GaAl$_7$P$_3$As$_5$ [Pm, monoclinic], zinc on the aluminum site (site 6 of 7), 1 in every 14 substituted | HSE06 (remark: doubtful: the run may have ended in a false, metastable or unconverged electronic or spin state) | calculated largest gap near E$_F$: 1.674 eV
BaPt2Al2 [P4/nmm], (100) surface, 11.1 Å film | r2SCAN | specific surface energy: 0.9 J m⁻²
Mg$_2$SnSiAs$_4$(100) surface [I$\bar{4}$, tetragonal], 6.0 Å thick layer | r2SCAN | VBM depth below vacuum: 5.2 eV
ordered Cs$_{0.5}$Na$_{2.5}$Bi(11$\bar{2}$0) surface [P3m1, trigonal], 10.9 Å thick layer | LDA | conduction band minimum below the vacuum level: 2.6 eV